With binary-encounter-Bethe (BEB) theory on Hartree-Fock orbitals with an ωB97M-V threshold, we obtain for gaseous Zn(OEt) (name: ethoxozinc) (remark: not checked against measurements) a σ_ion (total, electron impact, 10 eV) of 0.224 Å², a σ_ion (total, electron impact, 12 eV) of 0.638 Å², a σ_ion (total, electron impact, 15 eV) of 1.53 Å², a σ_ion (total, electron impact, 20 eV) of 3.47 Å², a σ_ion (total, electron impact, 30 eV) of 6.39 Å² and a σ_ion (total, electron impact, 50 eV) of 9.00 Å².
Calculations on the etch step (*N)2(*NH)SiF + H2O(g) → (*N)2SiF(OH)···*NH2 (H2O adding across the Si-N back bond (to *NH)) on β-phase Si3N4 (0001) surface functionalized with fluorine at 6.0 atoms/nm² and NH at 6.0 groups/nm² (in-plane cell area of 1.50 nm²) with r²SCAN+rVV10 (remark: charges from the smooth valence density) yield a Bader charge of the reacting Si atom at the transition state of 3.16 e, a Bader charge of the reacting N atom at the transition state of -1.87 e, a Bader charge of the reacting O atom at the transition state of -1.39 e and a Bader charge of the reacting H atom at the transition state of 0.59 e.
Calculations on the reaction Ni(PF3)4(g) + 6 SiH2Cl2(g) → NiSi2(s) + 4 SiHCl3(g) + 4 PF3(g) + 4 H2(g) with rev-vdW-DF2 (remark: this method missed its lab check, putting depositions too far uphill) yield a ΔE_rxn (electronic) of 0.34 eV, a reaction Gibbs energy at 200 °C with all gaseous species at partial pressures of 1 bar of -3.00 eV, a reaction Gibbs energy at 300 °C with all gaseous species at partial pressures of 1 bar of -3.60 eV and a reaction Gibbs energy at 400 °C with all gaseous species at partial pressures of 1 bar of -4.21 eV.
With B3LYP-D4/C-PCM, we obtain for the second intermediate in the aqueous cleavage of the Si-N bond of Si(NHSiH3)2(NH2)-NHSiH3 (a cluster model of silicon nitride) by OH⁻ (3 further explicit waters, etchant at 1 mol/L, associative path; at this point: adduct) a Si–N distance to the leaving group of 2.142 Å, a Si–O distance to the incoming group of 1.746 Å and a ∠(new bond, bond to LG) of 177 degrees.